cleavage of the bond between Ti and the CH3C(CH2)CH3 ligand in Ti(CH3C(CH2)CH3)Br3* giving TiBr3* and CH3C(CH2)CH3* on Al-terminated γ-TiAl(110) | optB88-vdW//rev-vdW-DF2 (remark: the same calculation in rev-vdW-DF2 missed its lab check; the barrier may be far too high, as the path may not begin at the reactant's lowest pose; no saddle, as the path falls straight to the products) | energy of the proposed path's top above the adsorbed reactant: 0.25 eV